DFT results

When Pb2Sn2S3Se [R-3m] is calculated with DFT-PBEsol, the volume is 25 Å³ per atom.
We ran HSE03 on half-Heusler TiPtSn [F-43m] and found that its calculated band gap is 1.2 eV.